First-principles data

Calculations on B_Ge (site 2 of 2) in germanium(IV) nitride (P31c) (1 out of 12) with DFT-r2SCAN yield a substitution energy E_sub of 0.8 eV.
Calculations on C substituting for N (site 3 of 3) in Hf2MoN3 (P-6m2) (1 in 24) with r2SCAN+SOC yield an electronic DOS in a window of about ±0.4 eV centered on the Fermi energy of 0.524 states/eV per atom.
Calculations on Mn2AgAl3 (P4/mmm) with DFT-r2SCAN yield a lattice parameter a of 2.765 Å, a c-axis lattice parameter of 11.25 Å, a D_calc of 5.766 g/cm^3, an average distance from each atom to its closest neighbor of 2.647 Å and a smallest interatomic separation of 2.618 Å.
Calculations on RbNaMg₂Bi₂ intermetallic (P4mm) with PET-MAD-S 1.6 (machine-learned potential) yield a mean atomic volume of 34 Å^3/atom.
With optPBE-vdW, we obtain for a (112̄0)-oriented surface of Au₃AgZn₄ intermetallic (R3̄m) (4.4 Å thick layer) a work function of 4.7 eV.
With DFT-HSE06, we obtain for ordered Zr₂Se₀.₅S₀.₅ (C2/m) a calculated band gap Eg of 0.0 eV.
With r2SCAN+rVV10, we obtain for Ga substituting for Ni in NiTl2OsO6 (Fm-3m) (1 in 4) (remark: not the ground state) a substitution energy E_sub of -1.8 eV.
Calculations on a (1 0 0)-oriented surface of MnNi₂Zn intermetallic (I4/mmm) (5.6 Å thick layer) with DFT-HSE06 yield a calculated band gap Eg of 0.0 eV.
Calculations on VTe₂H (R3m) with HSE06+D3(BJ) yield a calculated widest gap in the density of states around EF of 1.225 eV and a calculated energy gap between occupied and unoccupied states of 1.225 eV.
With r2SCAN+SOC, we obtain for a (101̄0)-oriented surface of Mg₃Y₃CuZn₂ intermetallic (P6̄2m) (19.2 Å thick layer) (remark: doubtful: it includes the strain energy of another functional's geometry) a surface energy γ of 1.3 J/m^2.
Calculations on Ag_Hf in rock-salt hafnium mononitride (Fm3̄m) (1 out of 27) with DFT-r2SCAN (remark: doubtful) yield an electronic DOS in a window of about ±0.4 eV centered on the Fermi energy of 0.255 states/eV per atom.
Calculations on the (110) surface of TiMnAl2 (P4/mmm) (7.8 Å film) with DFT-r2SCAN yield a work function of 4.4 eV.
With DFT-HSE06, we obtain for Al_Zn in zinc nickel selenide (ZnNi₂Se₄) (I4₁/amd) (1 out of 4) (remark: doubtful: it includes the strain energy of another functional's geometry) a substitution energy E_sub of -0.4 eV.
With DFT-r2SCAN, we obtain for the (100) surface of Co2Pt (Pnma) (5.1 Å film) a magnetic moment of 1.5 Bohr magnetons per atom.
With HISS, we obtain for the (100) surface of Cd2SSe (Pmmn) (9.7 Å film) (remark: doubtful) an E_vac − E_CBM of 5.1 eV.
Calculations on neutral v_Sr in strontium thioaluminate (Cccm) (28 atoms/cell) with PBEsol+SOC yield a net magnetic moment of the simulation cell (spin only) of 1.991 μ_B, a maximum site-projected spin moment of 0.351 μ_B and a magnitude of the largest atomic orbital magnetic moment of 0.010 μ_B.